First-principles data

## Hf₃ZrS₈ (space group I-42m)
LDA results
mean electron mass: 0.21 m_e

## Zn₂ScAl₃O₈ (space group R-3m)
BLYP results
mean electron mass: 0.38 m_e

## Hf₃ZrSe₈ (space group C2/m), (100) plane strained biaxially by +2%, remaining dimensions unchanged
PBE+D3(BJ) results
remark: doubtful
mean electron mass: 0.47 m_e

## BiSeI (space group Pnma), using the BiSI cell parameters
LDA results
mean electron mass: 0.24 m_e

## CSiO4 (space group I41md), -1.2% uniaxial strain along [110]
mBJ results
mean electron mass: 0.49 m_e

## Na₂GeO₃ (space group Cmc2₁), +3% (001) biaxial strain
r2SCAN results
mean electron mass: 0.43 m_e

## LiCrS₂ (space group C2/m)
PBEsol results
remark: doubtful
mean electron mass: 0.67 m_e

## InGa2AlO6 (space group R3), +1% biaxial strain in the (0001) plane, other dimensions held
PBE results
mean electron mass: 0.22 m_e